Calculated properties

At the r2SCAN+U level, monoclinic Cs2InPuBr6 (P21/c, no. 14) shows an electrons per atom (filled shells, Pu 5f) of 5.3, a band centre from the valence band top (filled shells, Pu 5f) of -0.82 eV, an electrons per atom (filled shells, Br 4p) of 5.5 and a band centre from the valence band top (filled shells, Br 4p) of -2.22 eV. At the r2SCAN level, RbLiSO3·2H2O (Cm) shows an electrons per atom (filled shells, O 2p) of 5.0 and a band centre from the valence band top (filled shells, O 2p) of -3.79 eV. According to r2SCAN, tetragonal Er2Ni2Sn (P4/mbm, no. 127) has an electrons per atom (filled shells, Er 5d) of 2.3, a band centre from the Fermi level (filled shells, Er 5d) of -2.45 eV, an electrons per atom (filled shells, Ni 3d) of 8.9, a band centre from the Fermi level (filled shells, Ni 3d) of -1.80 eV, an electrons per atom (filled shells, Sn 5s) of 1.3 and a band centre from the Fermi level (filled shells, Sn 5s) of -7.92 eV. According to r2SCAN+rVV10, trigonal TlZnInCl6 (P312, no. 149) has an electrons per atom (filled shells, Tl 6s) of 2.0, a band centre from the valence band top (filled shells, Tl 6s) of -2.77 eV, an electrons per atom (filled shells, Tl 6p) of 0.7, an electrons per atom (filled shells, Zn 3d) of 10, a band centre from the valence band top (filled shells, Zn 3d) of -5.46 eV and an electrons per atom (filled shells, In 5s) of 0.8. According to r2SCAN, Sr2Pt4SnSi3 (P-4m2) has an electrons per atom (filled shells, Si 3p) of 3.0 and a band centre from the Fermi level (filled shells, Si 3p) of -3.82 eV. According to r2SCAN+rVV10, monoclinic C11H17NO2 (P21, no. 4) has an electrons per atom (filled shells, C 2p) of 2.9, a band centre from the valence band top (filled shells, C 2p) of -4.38 eV, an electrons per atom (filled shells, H 1s) of 0.7, a band centre from the valence band top (filled shells, H 1s) of -5.24 eV, an electrons per atom (filled shells, O 2p) of 4.8 and a band centre from the valence band top (filled shells, O 2p) of -3.65 eV. At the r2SCAN level, monoclinic La6FeAu2 (P21/c, no. 14) shows an electrons per atom (filled shells, La 5d) of 2.2, a band centre from the Fermi level (filled shells, La 5d) of -1.40 eV, an electrons per atom (filled shells, La 4f) of 0.2, a band centre from the Fermi level (filled shells, La 4f) of -1.32 eV, an electrons per atom (filled shells, Fe 3d) of 7.0 and a band centre from the Fermi level (filled shells, Fe 3d) of -1.57 eV. At the r2SCAN level, monoclinic Ca4PrO(BO3)3 (Cm, no. 8) shows an electrons per atom (filled shells, Pr 5d) of 1.2, a band centre from the valence band top (filled shells, Pr 5d) of -2.24 eV, an electrons per atom (filled shells, B 2p) of 1.1, a band centre from the valence band top (filled shells, B 2p) of -4.14 eV, an electrons per atom (filled shells, O 2p) of 5.1 and a band centre from the valence band top (filled shells, O 2p) of -2.30 eV. At the r2SCAN level, tetragonal La2Ni4InSi3 (P-4m2, no. 115) shows an electrons per atom (filled shells, La 5d) of 2.3, a band centre from the Fermi level (filled shells, La 5d) of -2.76 eV, an electrons per atom (filled shells, La 4f) of 0.2, a band centre from the Fermi level (filled shells, La 4f) of -1.88 eV, an electrons per atom (filled shells, Ni 3d) of 8.9 and a band centre from the Fermi level (filled shells, Ni 3d) of -2.00 eV. At the r2SCAN level, monoclinic Mg2PtGe (P21/m, no. 11) shows an electrons per atom (filled shells, Pt 5d) of 9.3, a band centre from the Fermi level (filled shells, Pt 5d) of -3.69 eV, an electrons per atom (filled shells, Ge 4s) of 1.7, a band centre from the Fermi level (filled shells, Ge 4s) of -8.84 eV, an electrons per atom (filled shells, Ge 4p) of 3.6 and a band centre from the Fermi level (filled shells, Ge 4p) of -3.38 eV. At the r2SCAN+rVV10 level, monoclinic C6H10Ba2O12S2 (P21/m, no. 11) shows an electrons per atom (filled shells, Ba 5p) of 6.0, a band centre from the valence band top (filled shells, Ba 5p) of -11.03 eV, an electrons per atom (filled shells, H 1s) of 0.4, a band centre from the valence band top (filled shells, H 1s) of -7.02 eV, an electrons per atom (filled shells, C 2p) of 2.7 and a band centre from the valence band top (filled shells, C 2p) of -5.00 eV. At the r2SCAN level, Eu2B5O9(OH)·H2O (P1) shows an electrons per atom (filled shells, B 2p) of 0.9, a band centre from the valence band top (filled shells, B 2p) of -9.83 eV, an electrons per atom (filled shells, O 2p) of 4.5 and a band centre from the valence band top (filled shells, O 2p) of -7.51 eV. At the r2SCAN level, orthorhombic LaWFe11 (Imm2, no. 44) shows an electrons per atom (filled shells, La 5d) of 2.7, a band centre from the Fermi level (filled shells, La 5d) of -2.39 eV, an electrons per atom (filled shells, La 4f) of 0.2, a band centre from the Fermi level (filled shells, La 4f) of -1.53 eV, an electrons per atom (filled shells, W 5d) of 5.1 and a band centre from the Fermi level (filled shells, W 5d) of -2.89 eV. According to r2SCAN, monoclinic Ag2Au2In (C2/m, no. 12) has an electrons per atom (filled shells, Ag 4d) of 9.8, a band centre from the Fermi level (filled shells, Ag 4d) of -4.95 eV, an electrons per atom (filled shells, Au 5d) of 9.7, a band centre from the Fermi level (filled shells, Au 5d) of -4.64 eV, an electrons per atom (filled shells, In 5s) of 1.4 and a band centre from the Fermi level (filled shells, In 5s) of -6.02 eV. At the r2SCAN level, monoclinic LaIn3S6 (P21/m, no. 11) shows an electrons per atom (filled shells, S 3p) of 4.7 and a band centre from the valence band top (filled shells, S 3p) of -2.20 eV. According to r2SCAN, orthorhombic Zr4Ru3Cu (Pmmm, no. 47) has an electrons per atom (filled shells, Zr 4d) of 3.0, a band centre from the Fermi level (filled shells, Zr 4d) of -2.62 eV, an electrons per atom (filled shells, Ru 4d) of 7.4, a band centre from the Fermi level (filled shells, Ru 4d) of -2.67 eV, an electrons per atom (filled shells, Cu 3d) of 9.7 and a band centre from the Fermi level (filled shells, Cu 3d) of -3.32 eV. At the r2SCAN+U level, trigonal CsPu(AsO4)2 (P-3, no. 147) shows an electrons per atom (filled shells, Cs 5p) of 6.0, a band centre from the valence band top (filled shells, Cs 5p) of -5.40 eV, an electrons per atom (filled shells, Pu 6d) of 1.5, a band centre from the valence band top (filled shells, Pu 6d) of -3.55 eV, an electrons per atom (filled shells, Pu 5f) of 4.6 and a band centre from the valence band top (filled shells, Pu 5f) of -1.88 eV. At the r2SCAN+U level, VOF2 (Cc) shows an electrons per atom (filled shells, V 3d) of 2.9, a band centre from the valence band top (filled shells, V 3d) of -3.28 eV, an electrons per atom (filled shells, O 2p) of 4.6, a band centre from the valence band top (filled shells, O 2p) of -3.23 eV, an electrons per atom (filled shells, F 2p) of 5.6 and a band centre from the valence band top (filled shells, F 2p) of -4.66 eV. According to r2SCAN, tetragonal YRu4Si2 (P42/mnm, no. 136) has an electrons per atom (filled shells, Y 4d) of 2.2, a band centre from the Fermi level (filled shells, Y 4d) of -2.59 eV, an electrons per atom (filled shells, Ru 4d) of 7.3, a band centre from the Fermi level (filled shells, Ru 4d) of -2.91 eV, an electrons per atom (filled shells, Si 3p) of 2.7 and a band centre from the Fermi level (filled shells, Si 3p) of -3.85 eV. According to r2SCAN+rVV10, CsHIF (Cm) has an electrons per atom (filled shells, F 2p) of 5.6 and a band centre from the valence band top (filled shells, F 2p) of -5.15 eV. According to r2SCAN, tetragonal La2Pd4Sn3Ge (P-4m2, no. 115) has an electrons per atom (filled shells, Ge 4p) of 2.8 and a band centre from the Fermi level (filled shells, Ge 4p) of -3.00 eV. At the r2SCAN level, Ba2Zn3Si4 (C2/m) shows an electrons per atom (filled shells, Ba 5p) of 6.0, a band centre from the Fermi level (filled shells, Ba 5p) of -13.65 eV, an electrons per atom (filled shells, Zn 3d) of 10, a band centre from the Fermi level (filled shells, Zn 3d) of -7.76 eV, an electrons per atom (filled shells, Si 3p) of 3.7 and a band centre from the Fermi level (filled shells, Si 3p) of -3.20 eV. According to r2SCAN, trigonal ScMgRh2Ga2 (P-3m1, no. 164) has an electrons per atom (filled shells, Ga 4p) of 2.4 and a band centre from the Fermi level (filled shells, Ga 4p) of -3.27 eV. At the r2SCAN+rVV10 level, monoclinic CsAgScTe3 (P21/m, no. 11) shows an electrons per atom (filled shells, Te 5s) of 1.8, a band centre from the Fermi level (filled shells, Te 5s) of -10.48 eV, an electrons per atom (filled shells, Te 5p) of 4.7 and a band centre from the Fermi level (filled shells, Te 5p) of -1.78 eV. At the r2SCAN level, orthorhombic La2Au3Sb (Pmm2, no. 25) shows an electrons per atom (filled shells, Sb 5s) of 1.6, a band centre from the Fermi level (filled shells, Sb 5s) of -9.76 eV, an electrons per atom (filled shells, Sb 5p) of 3.8 and a band centre from the Fermi level (filled shells, Sb 5p) of -2.98 eV. At the r2SCAN level, orthorhombic Pt2AuIn (Pmmm, no. 47) shows an electrons per atom (filled shells, In 5p) of 2.2 and a band centre from the Fermi level (filled shells, In 5p) of -4.73 eV. At the r2SCAN+rVV10 level, orthorhombic ordered RaTe0.75Se0.25 (Cmmm, no. 65) shows an electrons per atom (filled shells, Te 5s) of 1.9, a band centre from the valence band top (filled shells, Te 5s) of -9.16 eV, an electrons per atom (filled shells, Te 5p) of 5.4, a band centre from the valence band top (filled shells, Te 5p) of -0.79 eV, an electrons per atom (filled shells, Se 4p) of 5.5 and a band centre from the valence band top (filled shells, Se 4p) of -0.97 eV. At the r2SCAN level, orthorhombic Co3Ni4Pt4 (Immm, no. 71) shows an electrons per atom (filled shells, Co 3d) of 7.6, a band centre from the Fermi level (filled shells, Co 3d) of -2.77 eV, an electrons per atom (filled shells, Ni 3d) of 8.8, a band centre from the Fermi level (filled shells, Ni 3d) of -2.13 eV, an electrons per atom (filled shells, Pt 5d) of 9.0 and a band centre from the Fermi level (filled shells, Pt 5d) of -3.94 eV. At the r2SCAN level, rhombohedral Ce2Fe12Co5 (R-3m, no. 166) shows an electrons per atom (filled shells, Ce 5d) of 2.8, a band centre from the Fermi level (filled shells, Ce 5d) of -2.56 eV, an electrons per atom (filled shells, Ce 4f) of 1.0, a band centre from the Fermi level (filled shells, Ce 4f) of -0.79 eV, an electrons per atom (filled shells, Fe 3d) of 6.7 and a band centre from the Fermi level (filled shells, Fe 3d) of -2.77 eV. According to r2SCAN, cubic YHg (Pm-3m, no. 221) has an electrons per atom (filled shells, Y 4d) of 2.3, a band centre from the Fermi level (filled shells, Y 4d) of -2.07 eV, an electrons per atom (filled shells, Hg 5d) of 9.8 and a band centre from the Fermi level (filled shells, Hg 5d) of -7.77 eV. At the r2SCAN level, tetragonal FePt2 (I4/mmm, no. 139) shows an electrons per atom (filled shells, Fe 3d) of 6.5, a band centre from the Fermi level (filled shells, Fe 3d) of -3.54 eV, an electrons per atom (filled shells, Pt 5d) of 9.0 and a band centre from the Fermi level (filled shells, Pt 5d) of -3.53 eV. According to r2SCAN, trigonal BaBi2O6 (P-31m, no. 162) has an electrons per atom (filled shells, O 2p) of 5.0 and a band centre from the valence band top (filled shells, O 2p) of -1.35 eV.